First-principles data

crystal & case & theory & remark & result \\
\hline
clean (110) surface of tungsten & surface W atom (bonded to 10 W, and to Cl of the adsorbate; level with the adsorbate-free surface's top heavy atom; one of 2 alike) beside reacted SiHCl3 (split into Cl2HSi (on W) and Cl (on W)), surface coverage 0.88 nm⁻² & PBEsol ΔSCF on r²SCAN+rVV10 geometries & its lab check passed, but had no case like this; other products may be lower & W 4f7/2 core-level binding energy relative to EF (calibrated against one experimental peak) 31.22 eV; XPS chemical shift of W 4f7/2 from the substrate component -0.17 eV \\
Ir(111), with a quarter layer of O in fcc hollows (2×2) & W atom (bonded to 6 F, and to O of the surface) of intact adsorbed WF6, coverage 0.98 per nm² & PBEsol ΔSCF on r²SCAN+rVV10 geometries & its lab check passed, but had no case like this; partly dissociated, with a bond stretched by over 18%; its calibration, in a metal, may not carry over; a bond of the surface opens; less sure for a transition metal in a compound & W 4f7/2 core-level binding energy relative to EF (calibrated against one experimental peak) 34.44 eV \\